compound & symmetry & case & method & remark & result \\
\hline
Y$_3$CuPbS$_7$ & No. 173 & - & r²SCAN & - & atomic volume 21.8 Å³ per atom \\
Si$_2$Se & No. 63 & at 2 GPa & optB86b-vdW & - & atomic volume 21.8 Å³ per atom \\
ZrSe2 & P63mc & on the lattice of TiSe2 & SCAN+rVV10 & - & DOS near E$_F$ (about ±0.2 eV) 0.179 states/eV per atom \\
TaAl2 & P6/mmm & - & SevenNet-l3i5 (machine-learned potential) & - & atomic volume 16.1 Å³ per atom \\
Ag2ZnSnS4 & I-42m & - & WC & - & atomic volume 22.7 Å³ per atom \\
TaWSi$_2$As$_2$ & No. 99 & - & HSE06 & - & E$_{form}$ -0.37 eV atom⁻¹ \\
CaIrCu & Imma & - & PET-OMAD-S (machine-learned potential) & - & E$_{form}$ -0.32 eV atom⁻¹ \\
AlB$_2$P$_2$As & No. 119 & biaxially strained by +3% in the (100) plane, cell otherwise fixed & PET-OMat-S (machine-learned potential) & - & E$_{strain}$ 24.77 meV atom⁻¹; avg. in-plane stress (+ = tension) 8.123 GPa \\
Au2Ni3AgIn2 & C222 & - & SevenNet-0 (machine-learned potential) & - & compression modulus 126 GPa \\
indium antimonide & - & -1.2% [001] uniaxial strain & BEEF-vdW & - & E$_{strain}$ 0.453 meV atom⁻¹; σ (uniaxial, tension positive) -0.347 GPa \\
ScAl$_3$N$_4$ & No. 38 & - & optPBE-vdW & doubtful: the cell and its end members may not have kept one structure & ΔE$_{mix}$ vs. P42/mnm AlN and P42/mnm ScN 70.63 meV atom⁻¹ \\
AgAlS2 & R-3m & - & WC & - & relative energy vs. the I$\bar{4}$2d polymorph 17.68 meV atom⁻¹ \\